Computed values

GdNbO<sub>4</sub> (gadolinium orthoniobate) (I4<sub>1</sub>/a) by r²SCAN → mean Bader charge on gadolinium atoms 2.25 e, mean Bader charge on niobium atoms 2.78 e, mean Bader charge on oxygen atoms -1.26 e
IrBrCl<sub>3</sub> (Cc) by r2SCAN+rVV10 → mean Bader charge on iridium atoms 1.10 e, mean Bader charge on bromine atoms -0.12 e, mean Bader charge on chlorine atoms -0.32 e
MoMnCo (Imma) by r²SCAN → mean Bader charge on molybdenum atoms 0.40 e, mean Bader charge on manganese atoms 0.15 e, mean Bader charge on cobalt atoms -0.55 e
Sr<sub>2</sub>Cu<sub>3</sub>Sn<sub>5</sub> (Ibam) by r²SCAN → mean Bader charge on strontium atoms 1.39 e, mean Bader charge on copper atoms -0.38 e, mean Bader charge on tin atoms -0.33 e